Simulation summary

crystal & symmetry & system & functional & remark & result \\
\hline
monoclinic P21/c HfO$_2$ with 18.8% cation-site In doping and 4.69% of O sites vacant for charge compensation & - & stress-free, Hf$_{26}$In$_6$O$_{61}$ SQS supercell, one configuration & LDA & not checked against measurements & energy relative to the polar o-phase (Pca2_1) -37.2 meV per formula unit \\
B in place of one Cu atom 1.2 Å below the Cu(110) surface & - & B relaxes off the site & rev-vdW-DF2 & a whole plane shifted sideways, so it may depend on the slab's size & height h of B above the top atoms of the bare surface -0.20 angstrom; off-site displacement of B 1.19 angstrom; B–Cu NN distance 2.05 angstrom; q$_{Bader}$(B) -0.12 e; largest atomic displacement in the host lattice 0.66 angstrom \\
electron-induced fragmentation of gas-phase NI into I⁺, a neutral nitrogen atom and 2 outgoing electrons & - & - & ωB97M-V//ωB97X-D3(BJ) & not checked against measurements & thermochemical reaction threshold ΔE(0 K) 11.88 eV \\
silicon dangling bond back-bonded to three oxygen atoms near the interface of SiO$_2$ with Si$_{0.5}$Ge$_{0.5}$(001) coherently strained to Si & - & 3.6 Å into the amorphous SiO2 from interface 2, total charge 0, reaction: Si• + H2 → Si-H + H & HISS & one path at one site in one model; the same calculation in HSE06 missed its lab check & E$_a$ (forward) 0.48 eV; reverse barrier 0.25 eV; energy difference between final and initial states, E$_f$ − E$_i$ 0.23 eV \\
InGaZnO4 & P2/m & Al on Ga's site next to interstitial O, Ga and Zn ordered in rows, charge 0, on the O site with 1 Ga at 1.94 Å and 3 In at 2.21 to 2.23 Å & r²SCAN & - & Bader charge of one O atom 0.9 Å from the defect center -0.80 e; Bader charge of one O atom 1.8 Å from the defect center -0.70 e; Bader charge of one O atom 1.9 Å from the defect center -1.40 e; average Bader charge of 2 O atoms 2.1 Å from the defect center -1.42 e; Bader charge of one O atom 2.8 Å from the defect center -1.41 e; Bader charge of one In atom 3.0 Å from the defect center 1.95 e \\
gas-phase EI fragmentation Si(CF$_3$)Cl$_3$ + e⁻ → [Si(CF$_3$)Cl$_2$]⁺ + Cl + 2e⁻ & - & - & PBE0-D3(BJ)//ωB97X-D3(BJ) & not checked against measurements & thermochemical reaction threshold ΔE(0 K) 12.89 eV \\
a-Si$_3$N$_4$ with 4.3 NH$_2$/nm² and 4.3 NH/nm² & - & reaction Mo(CO)6 → Mo(CO)5* + CO at a full inhibitor layer of butylamine (bound by BuNH2 → C4H11N*; 1.7 per nm²), less one molecule per cell,, supercell area of 1.16 nm² & r2SCAN+rVV10 & one patch of a glass that a learned potential made; the slab has a lower form & interatomic distance between the reacting molybdenum and nitrogen atoms at the transition state 2.97 angstrom; interatomic distance between the reacting molybdenum and carbon atoms at the transition state 2.81 angstrom \\
gas-phase dissociation ScCl2(OMe)⁺ → ScCl(OMe) + Cl⁺ & - & - & ωB97M-V//ωB97X-D3(BJ) & not checked against measurements & energy of dissociation at 0 K 8.13 eV \\
V_O in a-In-Ga-O (In:Ga = 1:5) & - & site average & DD-PBE0 + transition-state theory with r2SCAN prefactors & a learned potential made the glass; not checked against measurements & order of magnitude (log10) of the per-second rate of the vacancy's lowest-barrier move at 100 °C, charge state +2 2.9; order of magnitude (log10) of the per-second rate of the vacancy's lowest-barrier move at 250 °C, charge state +2 5.8; order of magnitude (log10) of the per-second rate of the vacancy's lowest-barrier move at 400 °C, charge state +2 7.4 \\
CH3CH2CHCH2 adsorbed on Ru(10-15) & - & - & rev-vdW-DF2 & - & change in zero-point energy upon adsorption -0.03 eV; total net Bader charge summed over the adsorbate atoms -0.23 e; work-function difference between the surface with and without the adsorbate, one adsorbate per 1.35 nm² -0.56 eV; highest harmonic wavenumber of the adsorbate 3040 cm-1 \\
gas-phase ion-pair formation e⁻ + MgH(vinyl) → Mg(vinyl)⁺ + H⁻ + e⁻ & - & - & ωB97M-V//ωB97X-D3(BJ) & not checked against measurements & thermochemical reaction threshold ΔE(0 K) 8.91 eV \\
tetragonal (P42/nmc) Hf0.5Zr0.5O2 with B on 6.25% of the cation sites and compensating vacancies on 1.56% of the O sites & - & stress-free, one quasi-random Hf15Zr15B2O63 cell & HSE06 & not checked against measurements; the tetragonal cell is distorted, and is tetragonal only on average & smallest of the three pseudocubic lattice parameters 5.083 angstrom; second-longest pseudocubic lattice parameter 5.087 angstrom; long-axis lattice parameter of the pseudocubic cell 5.160 angstrom \\